{"compound": "pair of neutral Ni and In atoms in vacuum", "system": "lowest electronic state found, relative to the separate atoms", "method": "scalar-relativistic ωB97M-V", "remark": "not checked against measurements", "energy relative to the separated atoms at R = 2.2 Å [eV]": -1.349}
{"compound": "pair of neutral Ni and Pd atoms in vacuum", "system": "lowest electronic state found, relative to the separate atoms", "method": "scalar-relativistic MP2", "remark": "not checked against measurements", "energy relative to the separated atoms at R = 0.7 Å [eV]": 572.4, "energy relative to the separated atoms at R = 0.8 Å [eV]": 332.5, "energy relative to the separated atoms at R = 0.9 Å [eV]": 201.4, "energy relative to the separated atoms at R = 1 Å [eV]": 123.8, "energy relative to the separated atoms at R = 1.1 Å [eV]": 77.53, "energy relative to the separated atoms at R = 1.2 Å [eV]": 47.34}
{"compound": "pair of neutral V and Zr atoms in vacuum", "system": "lowest electronic state found, relative to the separate atoms", "method": "scalar-relativistic MP2", "remark": "not checked against measurements; less sure, as one determinant describes the pair poorly; far from CCSD(T), as second order isn't enough", "energy relative to the separated atoms at R = 1.5 Å [eV]": 2.117}
{"compound": "pair of neutral Zn and Kr atoms in vacuum", "system": "lowest electronic state found, relative to the separate atoms", "method": "scalar-relativistic MP2", "remark": "not checked against measurements", "energy relative to the separated atoms at R = 0.8 Å [eV]": 317.4, "energy relative to the separated atoms at R = 0.9 Å [eV]": 190.1, "energy relative to the separated atoms at R = 1 Å [eV]": 119.4, "energy relative to the separated atoms at R = 1.1 Å [eV]": 77.61, "energy relative to the separated atoms at R = 1.2 Å [eV]": 51.57, "energy relative to the separated atoms at R = 1.3 Å [eV]": 34.71}